Simulation summary

DFT (r2SCAN) predicts that an In atom (bonded to 5 O; 3.58 Å from the defect) at interstitial H (charge +1; as a hydroxyl; nearest metals Ga at 2.4 Å, Ga at 2.7 Å, Zn at 2.7 Å, Ga at 2.8 Å and Ga at 3.2 Å) in amorphous InGaZnO4 (remark: not checked against measurements; a learned potential made the glass; includes a lasting rearrangement of the glass; without the cell's charged background, about 0.2 eV higher per unit of positive charge; with the core hole its sign may differ) has an In 1s binding energy shift in the initial-state approximation, relative to the In mean in the pristine film of 0.08 eV and an initial-state In 1s core-level shift (CLS) from the same atom's binding energy in the pristine structure of -0.17 eV.